We ran B3PW91 on Ba2VO4 in P21/c, No. 14 and found that its calculated gap between filled and empty levels is 2.676 eV and its largest spin moment on one atom is 0.884 μB. When a neutral Ge vacancy in MgLaPtGe2 in I-4m2 (25-atom cell, from the pure elements) is calculated with AM05 (remark: doubtful: it includes the strain energy of another functional's geometry), the formation energy is 1.4 eV. We ran PBEsol on FeCo5 in P-62m, No. 189 and found that its net magnetic moment is 1.7 μB/atom. When HgZnSe2 in Pmn21 is calculated with mTASK, the calculated band gap is 1.1 eV. When Y2Sc4InN7 in Imm2, No. 44 is calculated with DD-r²SCANH, the calculated widest gap near the Fermi level is 1.481 eV and the calculated gap between filled and empty levels is 1.481 eV. When LuIn8As9 in R3m, No. 160 (dopants on mutually distant sites) is calculated with r²SCAN0+SOC, the calculated widest gap near the Fermi level is 1.516 eV and the calculated gap between filled and empty levels is 1.516 eV. When YLuLa6O2 in Pmma, No. 51 is calculated with PBEsol, the formation energy is -1.2 eV/atom. When Y2AgNi3Ge4 in C222, No. 21 is calculated with PBEsol, the lattice constant a is 5.757 Å, the lattice constant b is 5.790 Å and the lattice constant c is 9.777 Å.